Calculated properties

- near-interface W_Ga with added H in a-SiO2/a-InGaZnO4 (model 2), 6.8 angstroms inside the InGaZnO4 (amorphous) from interface 1: r2SCAN meta-GGA (remark: one site in one model; includes a wider rearrangement of the stack; an unsure charge correction; not checked against measurements) H binding energy relative to interstitial H 5.0 Å into a-InGaZnO4, positive if bound, E_F at the VBM of a-InGaZnO4 0.11 eV, hydrogen binding energy with respect to interstitial H 5.0 Å into amorphous InGaZnO4 (positive = bound), Fermi level in the middle of the amorphous InGaZnO4 band gap 0.11 eV, E_b (positive if bound) vs. interstitial H 5.0 Å into amorphous InGaZnO4, E_F at the conduction band minimum of amorphous InGaZnO4 0.11 eV